[r²SCAN] Ba2HfTiO6 in Fm-3m: volume per atom = 14 A^3/atom
[isotropic Eliashberg theory in PBEsol] L10 GaTi: superconducting critical temperature T_c from the isotropic Eliashberg equations = 0.1 K
[r²SCAN] W₃Y₂Cs₂O₁₃ in C2/c: formation energy per atom = -2.7 eV per atom
[HSE] Ba2SrSbN in Cmcm: calculated VBM–CBM gap = 1.4 eV